Q: What does DFT-r2SCAN give for a neutral Zr vacancy (site 3 of 4) in HfZr7N8 (C2/m) (32-atom cell, from the pure elements) (remark: doubtful)?
A: The energy of formation is 2.32 eV.